First-principles data

compound  case  theory  remark  result
C on O's site near the interface of amorphous SiO₂ on amorphous InGaZnO₄ (model 2)  3.7 Å into the amorphous InGaZnO4 from interface 1  HSE06  one site in one model; one charge is only metastable; the glass itself may hold the carrier; includes a wider rearrangement of the stack; an unsure charge correction; this method missed its lab check  +6/+4 trap level above the valence band edge of amorphous InGaZnO₄ 3.36 eV
N on O's site with added H near the interface of amorphous Al2O3 on amorphous InGaZnO4  0.2 Å into the amorphous InGaZnO4 from interface 1  r2SCAN  one site in one model; the glass itself may hold the carrier; the passivant doesn't stay bonded at the defect; includes a wider rearrangement of the stack; its depth differs with its charge; the same calculation in HSE06 missed its lab check  +5/0 trap level above the valence band edge of amorphous InGaZnO₄ 1.10 eV
extra O atom at an interstitial site near the amorphous HfO₂/amorphous InGaZnO₄ interface  4.5 Å into the amorphous InGaZnO4 from interface 2, bonded to 2 O at charge +2, bonded to 1 In + 2 Zn at charge -2  TASK  one site in one model; the glass itself may hold the carrier; not converged with the cell's size; the same calculation in HSE06 missed its lab check  +1/0 trap level above the valence band edge of amorphous InGaZnO₄ 0.63 eV